Relaxed structures from a DFT study of Cu on Ga's site at the threading mixed (a+c) dislocation in GaN (P63mc)

They can include metastable forms and reference structures, such as a clean host or a free molecule. Learned potentials proposed many of the starting structures, and made any amorphous part.

The defect in the dipole's cell (CuGa335N336, charge +1, net moment 1 μB), relaxed in r2SCAN:
672
Lattice="19.2073 -19.3712 2.4399 18.9034 19.3712 -3.2153 0 0 10.3674" pbc="T T T"
N 16.953 11.995 -1.863
N 21.713 9.214 -1.769
N 20.17 11.984 -1.755
N 23.338 11.994 -1.79
N 15.478 14.845 -1.808
N 18.728 14.768 -1.659
N 21.922 14.761 -1.637
Ga 28.061 7.434 -1.496
Ga 13.677 10.166 -1.547
Ga 15.297 7.292 -1.376
Ga 26.456 10.156 -1.367
N 20.629 17.535 -1.435
N 17.452 17.571 -1.447
Ga 16.894 10.119 -1.271
Ga 15.339 12.949 -1.314
Ga 24.919 7.425 -1.187
Ga 23.301 10.158 -1.174
Ga 24.939 12.912 -1.184
Ga 26.635 4.724 -1.101
Ga 18.55 7.351 -1.134
Ga 21.761 7.388 -1.076
Ga 20.116 10.133 -1.144
Ga 18.574 12.898 -1.126
Ga 21.775 12.906 -1.088
Ga 17.157 15.699 -1.001
Ga 20.342 4.614 -0.902
Ga 23.521 4.648 -0.923
Ga 20.36 15.671 -0.94
Ga 28.602 2.087 -0.763
Ga 25.464 1.912 -0.674
Ga 19.083 18.452 -0.72
Ga 35.332 0.98 -0.646
Ga 32.187 1.297 -0.619
Ga 19.145 1.824 -0.615
Ga 22.305 1.866 -0.619
Ga 30.324 -0.507 -0.485
N 32.577 4.83 -0.486
Ga 21.062 -0.926 -0.288
Ga 24.221 -0.888 -0.31
Ga 27.363 -0.807 -0.325
N 7.077 4.641 -0.283
Ga 34.135 3.797 -0.164
Ga 12.853 0.54 -0.125
N 10.352 4.575 -0.111
N 8.86 7.397 -0.063
Ga 26.212 -3.633 0.031
Ga 9.88 0.842 0.03
Ga 3.564 0.919 0.044
Ga 6.728 0.912 0.037
N 31.304 -4.388 0.132
N 10.522 10.21 0.102
Ga 29.487 -3.548 0.248
N 12.118 7.325 0.224
Ga 16.797 -3.798 0.313
Ga 5.439 3.696 0.258
Ga 8.649 3.666 0.33
Ga 28.022 -6.378 0.364
N 13.714 4.408 0.41
N 29.638 4.747 0.366
N 27.998 7.451 0.444
N 13.721 10.181 0.426
Ga 7.207 6.47 0.451
Ga 11.924 3.578 0.559
Ga 10.426 6.415 0.641
N 15.329 7.283 0.597
N 26.413 10.176 0.578
Ga 31.273 -6.291 0.732
N 12.204 -4.768 0.722
Cu 31.316 4.093 0.713
N 16.917 10.123 0.695
N 15.374 12.969 0.654
Ga 15.398 -6.587 0.823
N 26.624 4.69 0.84
N 18.568 7.33 0.83
N 24.902 7.414 0.76
N 20.117 10.134 0.813
N 23.282 10.165 0.776
N 18.573 12.916 0.834
N 24.897 12.942 0.765
N 10.643 -7.437 0.881
N 17.133 4.504 0.936
Ga 29.631 6.595 0.899
N 21.766 7.373 0.878
Ga 12.08 9.207 0.87
N 21.751 12.927 0.866
N 33.478 -1.65 1.001
N 23.538 4.621 1.028
Ga 13.672 6.291 1.022
N 17.133 15.726 0.96
N 20.324 15.703 1.017
N 20.371 4.581 1.058
Ga 28.025 9.265 1.063
Ga 13.695 12.056 1.077
N 7.553 -7.393 1.238
Ga 13.85 -4.056 1.175
N 28.639 1.997 1.18
Ga 15.276 9.175 1.194
N 19.041 18.493 1.234
Ga 12.276 -6.584 1.328
N 9.226 -4.666 1.267
Ga 33.132 -3.529 1.251
N 35.359 1.028 1.313
N 32.238 1.342 1.323
N 19.173 1.779 1.344
N 22.338 1.833 1.338
N 25.502 1.874 1.285
Ga 26.512 6.533 1.337
Ga 24.881 9.249 1.349
N 30.29 -0.518 1.436
N 16.014 1.634 1.358
Ga 16.954 6.401 1.411
Ga 18.511 9.2 1.409
Ga 16.934 11.981 1.353
Ga 23.34 11.991 1.443
Ga 15.453 14.798 1.404
Ga 10.695 -9.242 1.499
N 6.16 -4.61 1.495
Ga 28.21 3.817 1.451
Ga 23.376 6.48 1.532
Ga 21.718 9.225 1.461
Ga 20.157 11.976 1.471
N 11.202 -1.987 1.566
N 24.248 -0.925 1.645
N 27.375 -0.857 1.625
Ga 15.615 3.507 1.598
Ga 20.193 6.451 1.557
Ga 18.704 14.744 1.563
Ga 21.902 14.745 1.593
N 8.057 -1.851 1.683
N 14.764 -1.368 1.705
N 17.907 -1.058 1.726
N 21.086 -0.966 1.669
Ga 35.142 -0.854 1.735
Ga 25.151 3.734 1.703
Ga 9.163 -6.507 1.779
Ga 10.829 -3.825 1.847
N 4.895 -1.834 1.757
N 12.834 0.567 1.804
Ga 18.818 3.652 1.753
Ga 22.006 3.698 1.781
N 34.101 3.873 1.781
Ga 17.429 17.534 1.777
Ga 20.6 17.512 1.792
N 23.035 -3.712 1.949
Ga 32.105 -0.566 1.878
N 19.875 -3.75 2.021
N 26.242 -3.673 1.993
N 3.592 0.942 2
N 6.756 0.939 1.991
N 9.896 0.881 1.983
Ga 27.158 1.029 2.006
Ga 30.382 1.58 2.027
N 23.065 -14.725 2.116
Ga 7.763 -3.71 2.133
Ga 17.675 0.829 2.11
Ga 20.811 0.91 2.087
Ga 23.972 0.951 2.059
Ga 33.859 2.012 2.1
N 19.893 -14.721 2.176
N 24.826 -11.968 2.248
N 21.623 -6.488 2.187
N 24.817 -6.459 2.173
N 29.511 -3.549 2.201
N 5.465 3.72 2.216
N 21.626 -11.98 2.26
N 20.091 -9.247 2.349
N 23.268 -9.225 2.257
N 26.487 -9.195 2.321
N 28.058 -6.394 2.329
N 16.771 -3.882 2.25
Ga 4.628 -3.693 2.252
Ga 14.656 0.577 2.252
N 8.682 3.698 2.293
N 16.774 -14.656 2.356
N 18.469 -11.967 2.412
N 18.473 -6.537 2.365
Ga 19.56 -1.885 2.443
Ga 22.719 -1.841 2.391
Ga 25.881 -1.793 2.389
Ga 29.055 -1.648 2.357
Ga 12.881 -1.402 2.406
Ga 9.702 -1.004 2.384
Ga 6.516 -0.931 2.448
N 7.23 6.489 2.412
Ga 19.604 -18.45 2.513
Ga 16.397 -2.034 2.532
Ga 3.345 -0.924 2.484
N 11.957 3.594 2.518
N 30.909 3.76 2.456
N 16.934 -9.252 2.604
N 10.462 6.43 2.608
Ga 21.469 -15.683 2.713
N 15.328 -11.922 2.721
N 31.34 -6.29 2.71
Ga 21.493 -4.624 2.69
Ga 24.668 -4.586 2.672
Ga 11.561 1.697 2.713
Ga 2.043 1.848 2.723
Ga 8.381 1.818 2.723
Ga 5.209 1.851 2.706
Ga 18.326 -15.675 2.818
Ga 23.219 -12.907 2.845
Ga 23.237 -7.373 2.842
N 15.338 -6.557 2.762
Ga 27.927 -4.493 2.802
Ga 32.597 4.687 2.787
N 29.532 6.551 2.835
N 12.116 9.199 2.843
Ga 20.056 -12.919 2.926
Ga 21.694 -10.155 2.93
Ga 24.873 -10.125 2.909
Ga 20.088 -7.412 2.944
Ga 26.442 -7.326 2.903
Ga 18.391 -4.685 2.854
Ga 7.094 4.615 2.938
Ga 28.083 -10.112 3.038
N 13.782 -9.234 2.997
N 13.724 -3.784 2.995
N 13.734 6.298 3.001
N 27.967 9.244 3.006
Ga 16.927 -12.882 3.146
Ga 18.548 -10.163 3.103
Ga 29.678 -7.272 3.145
Ga 10.355 4.533 3.101
N 13.715 12.069 3.051
N 12.196 -11.884 3.19
Ga 16.968 -7.44 3.225
N 33.116 -3.531 3.206
Ga 8.847 7.381 3.154
N 15.306 9.173 3.166
N 12.211 -6.524 3.268
Ga 15.32 -4.722 3.321
N 26.448 6.488 3.282
N 24.851 9.233 3.296
Ga 10.487 10.195 3.314
N 16.953 11.995 3.32
Ga 15.41 -10.141 3.428
N 10.634 -9.204 3.439
Ga 31.366 -4.427 3.366
N 28.066 3.735 3.384
N 16.978 6.379 3.377
Ga 12.078 7.3 3.433
N 18.524 9.195 3.37
N 21.711 9.214 3.414
N 20.17 11.984 3.429
N 23.337 11.995 3.393
N 15.479 14.843 3.375
Ga 13.82 -12.814 3.549
N 15.541 3.519 3.534
Ga 29.638 4.777 3.544
N 20.181 6.426 3.514
N 23.338 6.447 3.482
N 18.728 14.768 3.525
N 21.922 14.762 3.547
N 25.065 3.678 3.65
Ga 13.761 4.422 3.648
Ga 13.676 10.166 3.636
Ga 13.84 -7.444 3.66
N 9.104 -6.462 3.722
N 35.105 -0.816 3.687
N 18.77 3.62 3.711
N 21.947 3.654 3.734
Ga 28.037 7.459 3.698
N 20.629 17.535 3.748
N 17.452 17.57 3.736
N 10.737 -3.739 3.786
N 32.079 -0.564 3.815
Ga 15.296 7.292 3.807
Ga 26.449 10.165 3.818
Ga 12.267 -10.104 3.86
Ga 16.893 10.119 3.912
Ga 15.339 12.948 3.87
Ga 12.352 -4.729 3.966
N 20.756 0.86 4.041
N 23.91 0.895 4.015
N 27.094 0.972 3.968
N 30.305 1.396 3.975
N 33.845 2.089 4.048
Ga 18.548 7.351 4.05
Ga 24.91 7.427 3.996
Ga 20.115 10.133 4.04
Ga 23.298 10.16 4.01
Ga 24.937 12.915 4
Ga 10.707 -7.416 4.125
N 7.7 -3.66 4.079
N 17.624 0.788 4.059
Ga 17.087 4.557 4.149
Ga 26.601 4.72 4.094
Ga 21.757 7.389 4.108
Ga 18.574 12.899 4.057
Ga 21.774 12.907 4.096
N 4.58 -3.655 4.204
Ga 33.462 -1.727 4.215
N 14.619 0.549 4.185
Ga 17.157 15.699 4.183
Ga 20.36 15.672 4.244
N 22.669 -1.892 4.345
N 25.836 -1.847 4.345
N 28.98 -1.748 4.317
N 12.828 -1.329 4.342
N 9.647 -0.953 4.345
Ga 20.336 4.614 4.281
Ga 23.506 4.648 4.262
N 19.508 -1.939 4.397
N 3.296 -0.884 4.438
N 6.462 -0.885 4.404
Ga 28.588 2.098 4.419
N 19.629 -18.42 4.469
Ga 7.577 -7.391 4.477
Ga 9.251 -4.692 4.509
N 16.392 -2.113 4.483
Ga 35.341 0.973 4.541
Ga 25.46 1.911 4.507
Ga 19.083 18.452 4.464
N 21.444 -4.664 4.642
N 24.643 -4.618 4.632
Ga 32.224 1.253 4.568
Ga 15.99 1.713 4.58
Ga 19.144 1.823 4.569
Ga 22.303 1.865 4.564
N 21.485 -15.66 4.667
Ga 6.151 -4.625 4.73
Ga 30.321 -0.495 4.692
N 11.501 1.781 4.673
N 1.996 1.888 4.677
N 5.167 1.89 4.661
N 8.344 1.865 4.68
N 32.527 4.753 4.732
N 18.324 -15.64 4.768
N 23.228 -12.891 4.8
N 23.218 -7.387 4.797
N 18.314 -4.741 4.799
N 27.921 -4.54 4.774
Ga 11.15 -2.07 4.797
N 20.048 -12.901 4.876
N 21.68 -10.151 4.881
N 24.88 -10.121 4.867
N 20.043 -7.43 4.891
N 26.448 -7.34 4.866
Ga 8.023 -1.883 4.909
Ga 14.741 -1.281 4.943
Ga 17.888 -0.996 4.948
Ga 21.061 -0.927 4.896
Ga 24.22 -0.89 4.874
Ga 27.36 -0.809 4.859
N 7.077 4.641 4.901
N 18.512 -10.162 5.048
N 28.108 -10.112 5.003
Ga 4.864 -1.855 4.985
Ga 34.159 3.787 5.009
N 16.897 -12.859 5.089
N 29.714 -7.287 5.118
Ga 12.853 0.54 5.058
N 10.351 4.575 5.073
N 8.86 7.397 5.121
Ga 18.094 -17.504 5.227
N 16.897 -7.47 5.168
Ga 23.01 -3.68 5.176
Ga 26.211 -3.634 5.215
Ga 9.879 0.842 5.214
Ga 3.565 0.919 5.228
Ga 6.729 0.912 5.22
Ga 23.098 -14.751 5.344
N 15.202 -4.808 5.259
N 31.303 -4.388 5.313
Ga 19.863 -3.712 5.253
N 10.522 10.21 5.286
Ga 19.941 -14.755 5.41
N 15.349 -10.16 5.37
Ga 21.622 -6.464 5.419
Ga 24.799 -6.433 5.4
Ga 29.488 -3.548 5.431
Ga 5.439 3.696 5.441
N 12.117 7.325 5.407
N 13.739 -12.84 5.503
Ga 21.654 -11.992 5.492
Ga 24.834 -11.977 5.473
Ga 23.273 -9.217 5.486
Ga 26.472 -9.191 5.542
Ga 28.022 -6.377 5.547
Ga 16.796 -3.798 5.497
Ga 8.65 3.666 5.514
N 29.548 4.802 5.472
Ga 16.832 -14.704 5.591
Ga 20.116 -9.241 5.586
N 13.763 -7.475 5.601
Ga 18.495 -6.513 5.606
N 13.714 4.408 5.593
Ga 7.207 6.47 5.635
N 27.988 7.467 5.64
N 13.721 10.181 5.609
Ga 18.516 -11.989 5.65
Ga 11.924 3.578 5.743
N 12.197 -10.129 5.8
Ga 16.979 -9.27 5.845
Ga 10.426 6.415 5.825
N 15.328 7.283 5.78
N 26.408 10.182 5.763
N 15.374 12.969 5.838
Ga 31.272 -6.29 5.916
N 12.204 -4.766 5.906
Ga 31.185 4.053 5.869
N 24.894 7.418 5.942
N 16.916 10.123 5.878
N 24.895 12.945 5.949
Ga 15.387 -11.978 5.962
Ga 15.398 -6.587 6.007
N 26.602 4.69 6.037
N 18.567 7.33 6.013
N 20.116 10.134 5.997
N 23.28 10.166 5.96
N 18.573 12.916 6.017
N 21.75 12.928 6.049
N 10.641 -7.432 6.065
N 17.131 4.504 6.12
Ga 29.614 6.603 6.093
N 21.762 7.374 6.062
Ga 12.08 9.207 6.054
N 17.134 15.727 6.144
Ga 13.842 -9.268 6.242
N 33.48 -1.655 6.179
N 20.367 4.581 6.241
N 23.528 4.622 6.214
Ga 13.672 6.291 6.206
N 20.324 15.703 6.201
Ga 28.02 9.276 6.253
Ga 13.696 12.056 6.261
Ga 12.263 -11.921 6.434
N 7.55 -7.387 6.421
Ga 13.85 -4.054 6.36
Ga 33.134 -3.532 6.436
N 28.643 2.028 6.373
Ga 15.276 9.175 6.377
N 19.042 18.493 6.418
Ga 12.276 -6.582 6.512
N 9.225 -4.664 6.45
N 35.356 1.028 6.498
N 32.241 1.33 6.499
N 16.013 1.634 6.542
N 19.172 1.779 6.528
N 22.337 1.833 6.522
N 25.498 1.875 6.466
Ga 26.502 6.539 6.52
Ga 24.878 9.251 6.533
Ga 16.934 11.981 6.537
N 30.293 -0.525 6.616
Ga 28.209 3.86 6.641
Ga 16.953 6.401 6.595
Ga 18.51 9.2 6.593
Ga 21.717 9.226 6.645
Ga 23.339 11.992 6.627
Ga 15.453 14.799 6.588
Ga 10.689 -9.236 6.682
N 6.159 -4.608 6.678
N 11.201 -1.986 6.75
Ga 20.191 6.451 6.741
Ga 23.372 6.481 6.717
Ga 20.157 11.977 6.655
Ga 18.704 14.745 6.747
N 24.248 -0.925 6.828
N 27.378 -0.85 6.81
Ga 15.614 3.507 6.782
Ga 21.901 14.746 6.776
N 8.057 -1.85 6.866
N 4.895 -1.833 6.94
N 14.763 -1.369 6.889
N 17.907 -1.059 6.909
N 21.086 -0.966 6.853
Ga 35.143 -0.854 6.919
Ga 18.815 3.652 6.937
Ga 25.138 3.734 6.886
N 34.144 3.869 6.939
Ga 9.161 -6.504 6.963
Ga 10.829 -3.824 7.031
N 12.834 0.567 6.988
Ga 22 3.698 6.965
Ga 17.43 17.536 6.961
Ga 20.6 17.513 6.975
N 23.035 -3.712 7.133
Ga 32.114 -0.582 7.069
N 18.045 -17.457 7.18
N 19.875 -3.752 7.204
N 26.243 -3.671 7.177
N 3.593 0.942 7.183
N 6.756 0.939 7.175
N 9.896 0.881 7.166
Ga 23.972 0.95 7.243
Ga 27.156 1.038 7.187
Ga 30.368 1.49 7.216
N 23.066 -14.725 7.299
Ga 7.762 -3.709 7.316
Ga 17.675 0.828 7.294
Ga 20.81 0.909 7.271
Ga 33.852 2.019 7.29
N 19.895 -14.721 7.359
N 21.626 -11.98 7.443
N 24.826 -11.968 7.432
N 23.268 -9.225 7.44
N 21.623 -6.488 7.37
N 24.817 -6.458 7.357
N 16.77 -3.884 7.434
Ga 4.628 -3.692 7.436
N 29.509 -3.548 7.382
Ga 14.656 0.576 7.436
N 5.467 3.72 7.399
N 16.775 -14.654 7.533
N 20.09 -9.247 7.533
N 26.487 -9.195 7.504
N 18.471 -6.54 7.549
N 28.058 -6.393 7.513
Ga 29.052 -1.653 7.544
N 8.683 3.698 7.477
N 18.468 -11.969 7.595
Ga 19.559 -1.886 7.626
Ga 22.72 -1.841 7.575
Ga 25.882 -1.79 7.573
Ga 12.88 -1.4 7.59
Ga 9.701 -1.004 7.568
Ga 6.516 -0.93 7.632
N 7.231 6.489 7.595
Ga 19.607 -18.451 7.698
Ga 16.396 -2.036 7.716
Ga 3.345 -0.924 7.667
N 11.957 3.594 7.702
N 31.097 3.725 7.682
N 16.931 -9.259 7.787
N 10.463 6.43 7.792
Ga 21.47 -15.683 7.896
N 15.323 -11.941 7.903
N 15.337 -6.56 7.946
N 31.34 -6.289 7.894
Ga 21.493 -4.625 7.874
Ga 24.669 -4.584 7.855
Ga 11.561 1.697 7.897
Ga 2.043 1.848 7.907
Ga 8.381 1.818 7.907
Ga 5.209 1.851 7.89
Ga 18.329 -15.674 7.999
Ga 23.219 -12.907 8.029
Ga 23.237 -7.372 8.026
Ga 18.39 -4.686 8.038
Ga 27.927 -4.493 7.986
Ga 32.702 4.699 7.992
N 29.567 6.498 8.039
N 12.116 9.199 8.027
Ga 20.057 -12.919 8.109
Ga 21.694 -10.154 8.113
Ga 24.873 -10.125 8.092
Ga 20.088 -7.412 8.128
Ga 26.442 -7.325 8.086
Ga 7.095 4.615 8.122
Ga 28.083 -10.112 8.221
N 13.781 -9.24 8.182
N 13.725 -3.786 8.18
N 13.735 6.298 8.184
N 27.977 9.231 8.193
N 13.715 12.069 8.235
Ga 16.932 -12.886 8.334
Ga 18.549 -10.164 8.287
Ga 29.678 -7.271 8.328
Ga 10.356 4.533 8.285
Ga 8.848 7.381 8.337
N 15.306 9.173 8.35
N 12.189 -11.893 8.372
Ga 16.967 -7.444 8.408
N 33.117 -3.53 8.39
N 12.212 -6.526 8.452
Ga 15.32 -4.725 8.505
N 26.456 6.488 8.461
N 24.854 9.231 8.48
Ga 10.487 10.195 8.498
Ga 15.408 -10.149 8.611
N 10.634 -9.205 8.622
Ga 31.371 -4.428 8.554
N 28.155 3.775 8.6
N 16.98 6.379 8.561
Ga 12.078 7.3 8.617
N 18.525 9.195 8.554
Ga 13.817 -12.81 8.728
N 15.543 3.519 8.718
N 20.184 6.426 8.698
N 23.345 6.447 8.667
Ga 13.84 -7.448 8.844
N 25.091 3.682 8.834
Ga 13.762 4.423 8.832
Ga 29.81 4.702 8.753
N 9.104 -6.462 8.906
N 35.107 -0.814 8.871
N 18.773 3.621 8.896
N 21.957 3.656 8.92
Ga 12.265 -10.108 9.044
N 10.738 -3.74 8.97
N 32.084 -0.558 9.002
N 27.094 0.98 9.146
N 30.281 1.344 9.144
Ga 12.352 -4.731 9.15
N 17.624 0.789 9.243
N 20.757 0.861 9.224
N 23.913 0.898 9.199
N 33.836 2.094 9.236
Ga 10.707 -7.417 9.309
N 7.7 -3.66 9.263
Ga 17.089 4.557 9.333
N 4.579 -3.654 9.387
Ga 33.465 -1.717 9.406
N 14.619 0.549 9.369
N 22.67 -1.891 9.529
N 25.837 -1.844 9.528
N 28.979 -1.759 9.505
N 12.828 -1.329 9.526
N 9.648 -0.953 9.529
N 19.508 -1.938 9.581
N 3.296 -0.883 9.622
N 6.462 -0.885 9.588
N 19.629 -18.421 9.653
Ga 7.575 -7.387 9.662
Ga 9.252 -4.691 9.693
N 16.393 -2.113 9.667
N 21.491 -15.66 9.85
N 21.445 -4.663 9.826
N 24.644 -4.617 9.815
Ga 15.99 1.713 9.764
N 5.167 1.89 9.845
N 18.339 -15.642 9.949
Ga 6.15 -4.624 9.914
N 11.501 1.781 9.857
N 1.995 1.888 9.861
N 8.344 1.865 9.864
N 23.23 -12.89 9.983
N 23.219 -7.386 9.981
N 18.315 -4.74 9.983
N 27.921 -4.543 9.958
Ga 11.15 -2.07 9.981
N 20.052 -12.901 10.059
N 21.682 -10.15 10.064
N 24.88 -10.121 10.05
N 20.045 -7.429 10.075
N 26.448 -7.34 10.05
Ga 8.023 -1.883 10.093
Ga 14.741 -1.281 10.127
Ga 17.889 -0.996 10.131
N 18.515 -10.16 10.231
N 28.108 -10.112 10.187
Ga 4.864 -1.855 10.168
N 16.906 -12.859 10.275
N 29.714 -7.287 10.302
Ga 18.093 -17.505 10.41
N 16.9 -7.467 10.35
N 15.203 -4.808 10.443
Ga 19.864 -3.711 10.437
Ga 23.011 -3.679 10.36
Ga 23.101 -14.751 10.528
Ga 19.948 -14.755 10.594
N 15.356 -10.154 10.551
Ga 21.623 -6.463 10.602
Ga 24.8 -6.432 10.583
N 13.761 -12.832 10.657
Ga 21.657 -11.991 10.676
Ga 24.835 -11.977 10.657
Ga 23.274 -9.216 10.67
Ga 26.472 -9.191 10.726
Ga 16.855 -14.706 10.778
Ga 18.522 -11.986 10.835
Ga 20.118 -9.24 10.77
N 13.764 -7.476 10.784
Ga 18.496 -6.511 10.79
N 12.201 -10.138 10.983
Ga 16.983 -9.267 11.029
Ga 15.396 -11.97 11.146
Ga 13.844 -9.27 11.425
Ga 12.284 -11.934 11.615
N 18.042 -17.456 12.363
